Simulation summary

HSEsol predicts that the (100) face of PtCuAl4 [C2/m, #12] (thickness t = 6.7 Å) (remark: doubtful: it includes the strain energy of another functional's geometry) has a specific surface energy of 1.4 J/m². HSE03 gives the (101) face of La2Sb [P4/nmm, #129] (thickness t = 4.1 Å) (remark: doubtful: it includes the strain energy of another functional's geometry) a specific surface energy of 0.9 J/m². r2SCAN+SOC predicts that the (10-10) surface of Y2Rh3Si [P63/mmc] (9.5 Å film) (remark: doubtful: it includes the strain energy of another functional's geometry) has a specific surface energy of 1.7 J/m². r2SCAN+rVV10 predicts that the (001) face of V7W2Mo2 [C2/m, #12] (thickness t = 17.1 Å) (remark: doubtful: it includes the strain energy of another functional's geometry) has a specific surface energy of 3.4 J/m². HSE06 gives the (10-10) face of Pb2CdSe3 [P-3m1, #164] (thickness t = 3.6 Å) a specific surface energy of 0.4 J/m². N12 predicts that the (100) face of YFeIrSi2 [I-4m2, #119] (thickness t = 4.0 Å) (remark: doubtful: it includes the strain energy of another functional's geometry) has a specific surface energy of 2.5 J/m². HSE06 gives the (110) face of ZrW2MoN2 [P4mm, #99] (thickness t = 8.5 Å) (remark: doubtful: it includes the strain energy of another functional's geometry) a specific surface energy of 2.0 J/m². PBEsol gives the (11-20) face of NiRhF6 [P312, #149] (thickness t = 9.5 Å) a specific surface energy of 1.0 J/m². LDA gives the (11-20) face of MoMnGaC [P-3m1, #164] (thickness t = 7.4 Å) (remark: doubtful: it includes the strain energy of another functional's geometry) a specific surface energy of 2.6 J/m². HSE12 predicts that the (100) surface of Hf2NiZnN [P4/nmm] (11.9 Å film) (remark: doubtful: it includes the strain energy of another functional's geometry) has a specific surface energy of 1.6 J/m². HSE06 predicts that the (010) face of Pb3Zn2S5 [C2/m, #12] (thickness t = 4.1 Å) has a specific surface energy of 0.2 J/m². rigid-ion Morse (force field) predicts that the (110) face of δ-LiAlO2 (thickness t = 8.2 Å) has a specific surface energy of 2.4 J/m². r2SCAN predicts that the (001) face of Ta6WMo5 [Immm, #71] (thickness t = 13.5 Å) has a specific surface energy of 2.9 J/m². r2SCAN+rVV10 gives the (10-10) face of Li2NbF6 [P-31m, #162] (thickness t = 12.8 Å) (remark: doubtful: it includes the strain energy of another functional's geometry) a specific surface energy of 0.5 J/m². PBEsol predicts that the (110) face of Y2CuGa [P4/mmm, #123] (thickness t = 4.9 Å) has a specific surface energy of 1.2 J/m². PBEsol gives the (100) face of BaAg2BiAs [P4/nmm, #129] (thickness t = 4.7 Å) a specific surface energy of 0.7 J/m². PBEsol gives the (110) face of VMo [Fd-3m, #227] (thickness t = 12.9 Å) a specific surface energy of 3.0 J/m². r2SCAN gives the (101) face of V5Si3 [I4/mcm, #140] (thickness t = 10.4 Å) a specific surface energy of 2.5 J/m². PBEsol gives the (001) surface of ferberite (FeWO4) [P2/c] (9.8 Å film) a specific surface energy of 1.0 J/m². HSE06 gives the (110) face of Ca2V2O7 [C2/m, #12] (thickness t = 11.2 Å) a specific surface energy of 0.5 J/m². r2SCAN gives the (100) face of ZrIrP [Pnma, #62] (thickness t = 16.2 Å) a specific surface energy of 2.5 J/m². PET-MAD-S 1.6 (machine-learned potential) gives the (010) face of CsAu2P [Cmcm, #63] (thickness t = 7.2 Å) a specific surface energy of 0.2 J/m². r2SCAN gives the (100) face of Pd4Ni5 [I4/mmm, #139] (thickness t = 7.8 Å) a specific surface energy of 2.0 J/m². PET-OMat-S (machine-learned potential) gives the (101) surface of Tl2SeBr6 [I4/m] (11.8 Å film) a specific surface energy of 0.0 J/m².